Fe2GaV in Fm-3m, (001) in-plane biaxial strain of -2.25% by GGA-PBEsol → electronic density of states near the Fermi level (within about 0.2 eV) 0.217 states/eV per atom, mean Fermi speed 2.019 10⁵ m/s, strain-induced change in total energy 16.14 meV atom⁻¹, direction-averaged in-plane stress σip (positive for tension) -10.29 GPa
GeRu2O6 in P-31m by DFT-LDA → electronic density of states near the Fermi level (within about 0.2 eV) 0.773 states/eV per atom, largest local magnetic moment (spin contribution) 0.000 Bohr magnetons, DOS spin polarization near EF 3.22 %
orthorhombic PtGe, (001) in-plane biaxial strain of +1.5% by GGA-PBEsol → electronic density of states near the Fermi level (within about 0.2 eV) 0.239 states/eV per atom, strain-induced change in total energy 5.130 meV atom⁻¹, direction-averaged in-plane stress σip (positive for tension) 3.412 GPa
ZrSn2 in I4/mcm by r2SCAN meta-GGA → electronic density of states near the Fermi level (within about 0.2 eV) 0.404 states/eV per atom
Cd4BiTeSBr in I-4m2, at the lattice parameters of Ca4BiTeSBr by HSE06 hybrid DFT → electronic density of states near the Fermi level (within about 0.2 eV) 0.175 states/eV per atom
Sc3Ru2Al in P4/mmm by GGA-PBEsol → electronic density of states near the Fermi level (within about 0.2 eV) 0.514 states/eV per atom, Voigt–Reuss–Hill shear modulus 57.82 GPa, Young's modulus (Voigt–Reuss–Hill average) 149.6 GPa, C11 218.0 GPa, C12 79.15 GPa, C13 86.81 GPa
MgIrZn in I4mm by r2SCAN meta-GGA → electronic density of states near the Fermi level (within about 0.2 eV) 0.239 states/eV per atom, mean Fermi speed 8.027 10⁵ m/s, intraband plasma frequency ωp (isotropic average) 5.304 eV, in-plane Drude plasma frequency 4.812 eV, Drude plasma frequency for light polarized along c 6.172 eV, ρ0λ averaged over transport directions 14.37 10⁻¹⁶ Ω m²
Pb5Si3 in P-43m by HSE06 hybrid DFT → electronic density of states near the Fermi level (within about 0.2 eV) 0.103 states/eV per atom
Au2CuAl3 in P-3m1 by vdW-DF → electronic density of states near the Fermi level (within about 0.2 eV) 0.303 states/eV per atom
Hf2S in P6_3/mmc by GGA-PBEsol (remark: doubtful) → electronic density of states near the Fermi level (within about 0.2 eV) 0.456 states/eV per atom
RuCoAl in Cmcm, (001) in-plane biaxial strain of +0.8% by r2SCAN meta-GGA → electronic density of states near the Fermi level (within about 0.2 eV) 0.614 states/eV per atom, DOS spin polarization near EF -43.80 %, largest local magnetic moment (spin contribution) 2.120 Bohr magnetons, strain-induced change in total energy 1.794 meV atom⁻¹, direction-averaged in-plane stress σip (positive for tension) 2.871 GPa
RbGaH in R-3m, on the lattice of KGaH by GGA-PBEsol → electronic density of states near the Fermi level (within about 0.2 eV) 0.044 states/eV per atom
YPt2Ge2 in I4/mmm by r2SCAN+rVV10 → electronic density of states near the Fermi level (within about 0.2 eV) 0.491 states/eV per atom
MoGeAs in P4/nmm, on the lattice of NbGeAs by HSE06 hybrid DFT → electronic density of states near the Fermi level (within about 0.2 eV) 0.507 states/eV per atom
ordered Mg2PdGa0.5Al0.5 in P-6m2 by GGA-PBEsol → electronic density of states near the Fermi level (within about 0.2 eV) 0.313 states/eV per atom, Voigt–Reuss–Hill shear modulus 43.36 GPa, Young's modulus (Voigt–Reuss–Hill average) 110.4 GPa, C11 155.2 GPa, C12 77.40 GPa, C13 41.93 GPa
BaPdZn3 in I4mm by r2SCAN+SOC → electronic density of states near the Fermi level (within about 0.2 eV) 0.513 states/eV per atom
Ti2N in R-3m, at the lattice parameters of Mo2N by GGA-PBEsol → electronic density of states near the Fermi level (within about 0.2 eV) 0.910 states/eV per atom, mean Fermi speed 2.677 10⁵ m/s, intraband plasma frequency ωp (isotropic average) 4.308 eV, in-plane Drude plasma frequency 4.178 eV, Drude plasma frequency for light polarized along c 4.557 eV, ρ0λ averaged over transport directions 8.456 10⁻¹⁶ Ω m²
Ti5Ta in P-1 by r2SCAN meta-GGA → electronic density of states near the Fermi level (within about 0.2 eV) 1.416 states/eV per atom
Hf4C2SbP in P-6m2 by r2SCAN+rVV10 → electronic density of states near the Fermi level (within about 0.2 eV) 0.434 states/eV per atom
WPd4 in I4/m, at the lattice parameters of WNi4 by vdW-DF3-opt1 → electronic density of states near the Fermi level (within about 0.2 eV) 0.565 states/eV per atom
Ti3Au2 in I4/mmm by GGA-PBEsol → electronic density of states near the Fermi level (within about 0.2 eV) 1.262 states/eV per atom, Voigt–Reuss–Hill shear modulus 53.27 GPa, Young's modulus (Voigt–Reuss–Hill average) 142.7 GPa, C11 179.6 GPa, C12 131.6 GPa, C13 131.9 GPa
W4Pt in R-3m, at the lattice parameters of V4Pt by DFT-LDA → electronic density of states near the Fermi level (within about 0.2 eV) 0.780 states/eV per atom
Li2LaS3 in P-3m1 by DFT-LDA → electronic density of states near the Fermi level (within about 0.2 eV) 0.729 states/eV per atom
LaPd3Au2 in P6/mmm, on the lattice of SrPd3Au2 by MS-B86bl → electronic density of states near the Fermi level (within about 0.2 eV) 0.405 states/eV per atom